Task: estimate the PW6B95-D3(BJ)//ωB97X-D3(BJ) result for the gas-phase silylation reaction Ti(CH3)Cl3 + SiH4 → Ti(SiH3)Cl3 + CH4 (remark: not checked against measurements).
Answer: reaction enthalpy at 298 K -6.1 kJ/mol

Task: estimate the CCSD(T)//ωB97X-D3(BJ) result for HfCl4 + HI → HfCl3I + HCl (gas-phase protonolysis) (remark: the same calculation in ωB97M-V missed its lab check on transition metals' reaction enthalpies).
Answer: reaction enthalpy at 298 K 12.6 kJ/mol

Task: estimate the CCSD(T)//ωB97X-D3(BJ) result for the protonolysis reaction AlCl3 + (CH3)3CNH2 → Al((CH3)3CNH)Cl2 + HCl in the gas phase.
Answer: reaction enthalpy at 298 K 51.8 kJ/mol

Q: What does PW6B95-D3(BJ)//ωB97X-D3(BJ) give for the exchange reaction MoI4(g) + AlH(CH3)2(g) → MoHI3(g) + Al(CH3)2I(g) (remark: not checked against measurements)?
A: The reaction enthalpy at 298 K is -22.4 kJ/mol.